First-principles data

At the hybrid DFT (HSE06) level, a pair made of a hafnium atom occupying an aluminum lattice site and a hydrogen interstitial in α-Al$_2$O$_3$ (R$\bar{3}$c, rhombohedral) (net spin 1 μB at charge -1 and 0 μB at charge -2, in a metastable form at charge -1) (remark: such barriers missed their lab check, and real ones can be far lower) shows a classical electron-capture energy barrier from the crossing of the configuration-coordinate curves, initial charge -1 of 0.07 eV and an electron capture barrier from Marcus theory (initial charge state -1) of 0.04 eV.

According to DFT (r2SCAN), a pair made of a sulfur atom occupying an oxygen lattice site and an oxygen vacancy in m-HfO$_2$ (on the O site with 3 Hf neighbours at a mean 2.08 Å and the O site with 3 Hf neighbours at a mean 2.08 Å, net spin 0 μB at charge +2 and 1 μB at charge +1, in a metastable form at charge +1) (remark: it has rearranged away from the named sites; the host also self-traps holes; such barriers missed their lab check, and real ones can be far lower) has a height of the crossing point above the initial-state minimum in the configuration coordinate diagram, hole capture at q = +1 of 1.39 eV and a hole capture barrier from Marcus theory (initial charge state +1) of 1.65 eV.

At the HISS level, Zr on Si's site next to interstitial H in alpha-quartz SiO2 (P3221) (net spin 1 μB at charge 0 and 0 μB at charge -1, in a metastable form at charge 0) (remark: one charge is never the lowest (negative U); one vibration describes it poorly; such barriers missed their lab check, and real ones can be far lower) shows a classical electron-capture energy barrier from the crossing of the configuration-coordinate curves, initial charge 0 of 0.27 eV and an electron capture barrier from Marcus theory (initial charge state 0) of 0.17 eV.